First-principles data

- trigonal Bi2Pb2Te5 (P-3m1), DFT-r2SCAN optimised crystal structure: HSE06 + Boltzmann transport with a constant mean free path (remark: not checked against measurements; without dispersion, so weakly bound layers or chains may lie too far apart; its Fermi surface is small, so slight doping could change this greatly; it has a gap, or nearly one, in some functional, so may be no metal; this method found a gap on its coarse mesh, which may be false) three-axis average of the transverse orbital MR at a field-mean free path product of 100 T nm 23 %, three-axis average of the transverse orbital MR at a field-mean free path product of 1000 T nm 560 %, orbital Δρ/ρ (B ∥ I, three-axis average, Bℓ = 100 T nm) 14 %, orbital Δρ/ρ (B ∥ I, three-axis average, Bℓ = 1000 T nm) 100 %